{"compound": "manganese thiochromite (MnCr2S4)", "space_group": "P63mc", "method": "r2SCAN meta-GGA", "ΔHf [eV atom⁻¹]": -1.08}
{"compound": "CrVTe2I", "space_group": "Pnma", "method": "r²SCAN+rVV10", "ΔHf [eV atom⁻¹]": -0.53}
{"compound": "Zn2GeSe4", "space_group": "I-4", "method": "HSEsol", "ΔHf [eV atom⁻¹]": -0.61}
{"compound": "vanadium(III) iodide (VI3)", "space_group": "P63/mcm", "method": "r²SCAN+U+rVV10", "ΔHf [eV atom⁻¹]": -0.55, "experiment": "VI3 (BiI3 type, R-3): formation enthalpy = -67 kcal/mol (298 K)"}